Calculated properties

According to r²SCAN, H6LiNa2Y (space group P21/c) has a total magnetic moment per atom of 0.00 Bohr magnetons per atom. According to r²SCAN, BaNiSn (space group Pnma) has a total magnetic moment per atom of 0.00 Bohr magnetons per atom. At the r²SCAN level, BaNb2O11P2 (space group Cm) shows a total magnetic moment per atom of 0.00 Bohr magnetons per atom. According to r2SCAN+rVV10, NiAs-type MgPo (space group P63/mmc) has a total magnetic moment per atom of 0.00 Bohr magnetons per atom.